First-principles data

EV93 predicts that Br1 Rh1 Te1 (No. 11) has a conduction-band effective mass of 0.37 m_0.

r2SCAN meta-GGA gives ordered Sr0.5Ca0.5CrO4 (No. 12) (remark: doubtful) a conduction-band effective mass of 2.67 m_0.

r2SCAN meta-GGA gives Ag2SiSSe2 (Cmc21) a conduction-band effective mass of 0.19 m_0.

DFT-LDA predicts that an ultrathin sheet of 2H-MoSSe (No. 186) (2-layer stack) has a conduction-band effective mass of 0.50 m_0.

DFT-LDA predicts that ordered AlP0.5As0.5 (No. 122) (remark: doubtful) has a conduction-band effective mass of 0.31 m_0.

rVV10 gives C7NH3Se (No. 1) (remark: doubtful) a conduction-band effective mass of 0.47 m_0.

rev-vdW-DF2 gives a sheet of Po2Bi2S (R-3m) (1 layer) a conduction-band effective mass of 0.06 m_0.

r2SCAN meta-GGA gives K2 Po1 (No. 225) a conduction-band effective mass of 0.27 m_0.

r2SCAN+rVV10 gives gallium aluminum phosphide (Ga2AlP3) (No. 21) (remark: doubtful) a conduction-band effective mass of 0.37 m_0.

DFT-LDA gives Hf1 O8 Si1 Ti2 (No. 35) a conduction-band effective mass of 1.29 m_0.

r2SCAN meta-GGA gives BaCaZnBi2 intermetallic (No. 36) a conduction-band effective mass of 0.26 m_0.

r2SCAN+D3(BJ) predicts that a sheet of TaOI2 (C2/m) (1 layer) has a conduction-band effective mass of 0.70 m_0.